{"formula": "In0.3125Ga0.6875As0.3125Sb0.6875/In0.1875Al0.75Ga0.0625As interface on a (001) InP substrate", "xc": "HSE06 + SOC", "hole barrier from the first layer into the second [eV]": 1.04, "computed second layer's gap [eV]": 1.72}
{"formula": "Ge0.9375Sn0.0625/GaAs0.6875Sb0.3125 interface on a (110) GaAs substrate", "xc": "HSE06 + SOC", "hole barrier from the first layer into the second [eV]": 0.260, "computed first layer's gap [eV]": 0.483, "computed second layer's gap [eV]": 0.940}